DFT results

GaGeSb in P-3m1, trigonal, germanium-site silicon, on 1 of 8 sublattice sites by PET-OMat-S (machine-learned potential) => substitution energy 0.25 eV
K2HgSnSe4 in I-42m, tetragonal, mercury-site bismuth, on 1 of 4 sublattice sites by r2SCAN+D3(BJ) => substitution energy 0.97 eV
Mg3Y3Rh2Zn in P31m, trigonal, yttrium-site hafnium, on 1 of 9 sublattice sites by GAM (remark: doubtful: it includes the strain energy of another functional's geometry) => substitution energy 0.71 eV
TaGe2 in P3212, trigonal, germanium-site gallium, on 1 of 18 sublattice sites by DFT-PBEsol => substitution energy -0.12 eV
SiC2N4 in Pn-3m, cubic, carbon-site nickel, on 1 of 16 sublattice sites by DFT-PBEsol => substitution energy 4.21 eV
TiN, titanium-site lutetium, on 1 of 16 sublattice sites by optB88-vdW => substitution energy 0.57 eV
Mg3Cd3S2Te4 in P1, triclinic, tellurium-site bismuth (site 3 of 4), on 1 of 12 sublattice sites by PET-OMAD-S (machine-learned potential) => substitution energy 1.87 eV
Au2In in I4/mmm, Pd substituting for Au, 1 in 18 by DFT (r2SCAN) => substitution energy -0.50 eV